{"formula": "CdSn4Se5", "sg": "No. 87", "xc": "DFT-r2SCAN", "compression modulus [GPa]": 48}
{"formula": "Sc3Sb2", "sg": "No. 166", "xc": "DFT-PBEsol", "compression modulus [GPa]": 59}
{"formula": "WCu2Ni", "sg": "No. 139", "xc": "DFT-PBEsol", "compression modulus [GPa]": 235}
{"formula": "WRu3N4", "sg": "No. 156", "xc": "DFT-PBEsol", "compression modulus [GPa]": 278}
{"formula": "LaHBrI", "sg": "No. 186", "xc": "PET-MAD-S 1.6+D3(BJ) (machine-learned potential)", "compression modulus [GPa]": 23}
{"formula": "GdOH", "sg": "No. 129", "xc": "DFT-HSE06", "compression modulus [GPa]": 138}
{"formula": "LaCuAuGe2", "sg": "No. 119", "xc": "DFT-PBEsol", "compression modulus [GPa]": 106}
{"formula": "NbWCuAl3", "sg": "No. 160", "xc": "PET-OMAD-S (machine-learned potential)", "compression modulus [GPa]": 164}
{"formula": "Ti3NbC3N", "sg": "Amm2", "xc": "SevenNet-l3i5 (machine-learned potential)", "compression modulus [GPa]": 263}
{"formula": "Ni2AuAg", "sg": "Fm-3m", "xc": "DFT-PBEsol", "compression modulus [GPa]": 178}
{"formula": "Ru2PtAg", "sg": "No. 47", "xc": "DFT-PBEsol", "compression modulus [GPa]": 237}
{"formula": "CaInAlGe2", "sg": "P3m1", "xc": "DFT-PBEsol", "compression modulus [GPa]": 55}
{"formula": "HfTiCN", "sg": "P-6m2", "xc": "DFT-PBEsol", "compression modulus [GPa]": 259}
{"formula": "NbTa3Ru2", "sg": "Amm2", "xc": "SevenNet-l3i5 (machine-learned potential)", "compression modulus [GPa]": 215}
{"formula": "Zr3Mn3Co3Si2Ge", "sg": "No. 44", "xc": "MACE-MPA-0 (machine-learned potential)", "compression modulus [GPa]": 159}
{"formula": "Cd2Sn2AsSb3", "sg": "C2", "xc": "SevenNet-l3i5 (machine-learned potential)", "compression modulus [GPa]": 40}
{"formula": "Rb4TeSe", "sg": "P4/mmm", "xc": "DFT-PBEsol", "compression modulus [GPa]": 14}
{"formula": "CsNa2As", "sg": "Fm-3m", "xc": "SOGGA", "compression modulus [GPa]": 22}
{"formula": "Cu4Sb", "sg": "No. 87", "xc": "DFT-HSE06", "compression modulus [GPa]": 104}
{"formula": "CaZrCl6", "sg": "Fm-3m", "xc": "PET-MAD-S 1.6 (machine-learned potential)", "compression modulus [GPa]": 29}
{"formula": "Li2ScBS4", "sg": "I-4", "xc": "MACE-MPA-0+D3(BJ) (machine-learned potential)", "compression modulus [GPa]": 54}
{"formula": "MgHgS2", "sg": "Cm", "xc": "DFT-PBEsol", "compression modulus [GPa]": 58}
{"formula": "KZrSbO5", "sg": "C2/c", "xc": "DFT-PBEsol", "compression modulus [GPa]": 70}
{"formula": "FrLaO2", "sg": "P63/mmc", "xc": "PET-MAD-S 1.6 (machine-learned potential)", "compression modulus [GPa]": 75}